DFT results

Task: estimate the r2SCAN+U shifted to the HSE06 gap result for NaSrFeF6 (space group P212121).
Answer: onset of direct absorption at 1 per μm 6.37 eV, calculated onset above band gap 1.03 eV, onset of direct absorption at 10 per μm 6.61 eV, direct absorption at 589 nm 0.00 per μm and efficiency of an ideal solar cell 0.5 μm thick by direct absorption 0.0 %

Task: estimate the r2SCAN shifted to the HSE06 gap result for SrMnOS (space group Cmc21).
Answer: onset of direct absorption at 1 per μm 3.87 eV, calculated onset above band gap 0.22 eV, onset of direct absorption at 10 per μm 4.12 eV, direct absorption at 589 nm 0.00 per μm and efficiency of an ideal solar cell 0.5 μm thick by direct absorption 0.2 %

Q: What does r2SCAN+U shifted to the HSE06 gap give for Y2Co(SO4)2(TeO3)2 (space group P-1)?
A: The onset of direct absorption at 1 per μm is 5.04 eV, the calculated onset above band gap is 0.45 eV, the onset of direct absorption at 10 per μm is 5.87 eV, the direct absorption at 589 nm is 0.00 per μm and the efficiency of an ideal solar cell 0.5 μm thick by direct absorption is 0.0 %.

Task: estimate the r2SCAN+rVV10 shifted to the HSE06 gap result for C14H8Br2 (space group P21).
Answer: onset of direct absorption at 1 per μm 3.68 eV, calculated onset above band gap 0.07 eV, onset of direct absorption at 10 per μm 3.70 eV, direct absorption at 589 nm 0.00 per μm and efficiency of an ideal solar cell 0.5 μm thick by direct absorption 0.6 %

Q: What does r2SCAN shifted to the HSE06 gap give for Na3TiF7 (space group Cm)?
A: The onset of direct absorption at 1 per μm is 6.34 eV, the calculated onset above band gap is 0.14 eV, the onset of direct absorption at 10 per μm is 6.98 eV, the direct absorption at 589 nm is 0.00 per μm and the efficiency of an ideal solar cell 0.5 μm thick by direct absorption is 0.0 %.

Task: estimate the r2SCAN+rVV10 shifted to the HSE06 gap result for Cs4CeO4 (space group C2/m).
Answer: onset of direct absorption at 1 per μm 4.02 eV, calculated onset above band gap 0.55 eV, onset of direct absorption at 10 per μm 4.25 eV, direct absorption at 589 nm 0.00 per μm and efficiency of an ideal solar cell 0.5 μm thick by direct absorption 0.1 %

Task: estimate the r2SCAN shifted to the HSE06 gap result for K2Zn2Mo3O12 (space group P21/c).
Answer: onset of direct absorption at 1 per μm 5.08 eV, calculated onset above band gap 0.01 eV, onset of direct absorption at 10 per μm 5.35 eV, direct absorption at 589 nm 0.00 per μm and efficiency of an ideal solar cell 0.5 μm thick by direct absorption 0.0 %

Q: What does r2SCAN+U shifted to the HSE06 gap give for Co2Ge3O8 (space group C2/m)?
A: The onset of direct absorption at 1 per μm is 4.53 eV, the calculated onset above band gap is 0.80 eV, the onset of direct absorption at 10 per μm is 5.55 eV, the direct absorption at 589 nm is 0.00 per μm and the efficiency of an ideal solar cell 0.5 μm thick by direct absorption is 0.0 %.

Q: What does r2SCAN+rVV10 shifted to the HSE06 gap give for C7H8O (space group P21)?
A: The onset of direct absorption at 1 per μm is 5.33 eV, the calculated onset above band gap is 0.45 eV, the onset of direct absorption at 10 per μm is 5.35 eV, the direct absorption at 589 nm is 0.00 per μm and the efficiency of an ideal solar cell 0.5 μm thick by direct absorption is 0.0 %.

Q: What does r2SCAN+rVV10 shifted to the HSE06 gap give for KTl2GaCl6 (space group P-3m1)?
A: The onset of direct absorption at 1 per μm is 5.34 eV, the calculated onset above band gap is 0.83 eV, the onset of direct absorption at 10 per μm is 5.52 eV, the direct absorption at 589 nm is 0.00 per μm and the efficiency of an ideal solar cell 0.5 μm thick by direct absorption is 0.0 %.

Q: What does r2SCAN+U+rVV10 shifted to the HSE06 gap give for K2MnGeCl6 (space group P-1)?
A: The onset of direct absorption at 1 per μm is 3.96 eV, the calculated onset above band gap is 0.21 eV, the onset of direct absorption at 10 per μm is 4.29 eV, the direct absorption at 589 nm is 0.00 per μm and the efficiency of an ideal solar cell 0.5 μm thick by direct absorption is 0.1 %.

Task: estimate the r2SCAN+U shifted to the HSE06 gap result for Ca3CoMnO6 (space group C2/c).
Answer: onset of direct absorption at 1 per μm 3.87 eV, calculated onset above band gap 0.34 eV, onset of direct absorption at 10 per μm 4.03 eV, direct absorption at 589 nm 0.00 per μm and efficiency of an ideal solar cell 0.5 μm thick by direct absorption 0.3 %

Q: What does r2SCAN shifted to the HSE06 gap give for Dy4Si3S12 (space group P21/c) (remark: 4f levels left out)?
A: The onset of direct absorption at 1 per μm is 3.51 eV, the calculated onset above band gap is 0.22 eV, the onset of direct absorption at 10 per μm is 4.21 eV, the direct absorption at 589 nm is 0.00 per μm and the efficiency of an ideal solar cell 0.5 μm thick by direct absorption is 1.2 %.

Q: What does r2SCAN+rVV10 shifted to the HSE06 gap give for TlCdNpCl6 (space group P-31c)?
A: The onset of direct absorption at 1 per μm is 3.48 eV, the calculated onset above band gap is 0.13 eV, the onset of direct absorption at 10 per μm is 4.11 eV, the direct absorption at 589 nm is 0.00 per μm and the efficiency of an ideal solar cell 0.5 μm thick by direct absorption is 1.0 %.

Task: estimate the r2SCAN shifted to the HSE06 gap result for CaWO4 (space group I41/amd).
Answer: onset of direct absorption at 1 per μm 6.20 eV, calculated onset above band gap 0.18 eV, onset of direct absorption at 10 per μm 6.62 eV, direct absorption at 589 nm 0.00 per μm and efficiency of an ideal solar cell 0.5 μm thick by direct absorption 0.0 %

Task: estimate the r2SCAN shifted to the HSE06 gap result for RbAuSiH6 (space group P1).
Answer: onset of direct absorption at 1 per μm 4.95 eV, calculated onset above band gap 0.07 eV, onset of direct absorption at 10 per μm 5.09 eV, direct absorption at 589 nm 0.00 per μm and efficiency of an ideal solar cell 0.5 μm thick by direct absorption 0.0 %

Task: estimate the r2SCAN shifted to the HSE06 gap result for Sr3CdO4 (space group Cmmm).
Answer: onset of direct absorption at 1 per μm 3.82 eV, calculated onset above band gap 0.27 eV, onset of direct absorption at 10 per μm 4.55 eV, direct absorption at 589 nm 0.00 per μm and efficiency of an ideal solar cell 0.5 μm thick by direct absorption 0.3 %

Q: What does r2SCAN+U+rVV10 shifted to the HSE06 gap give for TlMgMnBr5 (space group C2/c)?
A: The onset of direct absorption at 1 per μm is 4.83 eV, the calculated onset above band gap is 0.13 eV, the onset of direct absorption at 10 per μm is 5.11 eV, the direct absorption at 589 nm is 0.00 per μm and the efficiency of an ideal solar cell 0.5 μm thick by direct absorption is 0.0 %.

Q: What does r2SCAN shifted to the HSE06 gap give for Rb3Ca2H7 (space group I4/mmm)?
A: The onset of direct absorption at 1 per μm is 4.37 eV, the calculated onset above band gap is 0.01 eV, the onset of direct absorption at 10 per μm is 4.78 eV, the direct absorption at 589 nm is 0.00 per μm and the efficiency of an ideal solar cell 0.5 μm thick by direct absorption is 0.0 %.

Q: What does r2SCAN shifted to the HSE06 gap give for KNaYF5 (space group C2/c)?
A: The onset of direct absorption at 1 per μm is 8.60 eV, the calculated onset above band gap is 0.15 eV, the onset of direct absorption at 10 per μm is 9.40 eV, the direct absorption at 589 nm is 0.00 per μm and the efficiency of an ideal solar cell 0.5 μm thick by direct absorption is 0.0 %.

Task: estimate the r2SCAN shifted to the HSE06 gap result for LiThNSe (space group R-3m).
Answer: onset of direct absorption at 1 per μm 3.65 eV, calculated onset above band gap 0.92 eV, onset of direct absorption at 10 per μm 4.28 eV, direct absorption at 589 nm 0.00 per μm and efficiency of an ideal solar cell 0.5 μm thick by direct absorption 2.5 %

Q: What does r2SCAN+U shifted to the HSE06 gap give for AgCrMo2O8 (space group P-3m1)?
A: The onset of direct absorption at 1 per μm is 4.14 eV, the calculated onset above band gap is 0.26 eV, the onset of direct absorption at 10 per μm is 4.50 eV, the direct absorption at 589 nm is 0.00 per μm and the efficiency of an ideal solar cell 0.5 μm thick by direct absorption is 0.0 %.

Task: estimate the r2SCAN+rVV10 shifted to the HSE06 gap result for Na2MoO2F4·H2O (space group P212121).
Answer: onset of direct absorption at 1 per μm 5.40 eV, calculated onset above band gap 0.05 eV, onset of direct absorption at 10 per μm 6.31 eV, direct absorption at 589 nm 0.00 per μm and efficiency of an ideal solar cell 0.5 μm thick by direct absorption 0.0 %

Task: estimate the r2SCAN shifted to the HSE06 gap result for Na3Sc3GeO8 (space group R-3m).
Answer: onset of direct absorption at 1 per μm 4.76 eV, calculated onset above band gap 0.09 eV, onset of direct absorption at 10 per μm 6.22 eV, direct absorption at 589 nm 0.00 per μm and efficiency of an ideal solar cell 0.5 μm thick by direct absorption 0.0 %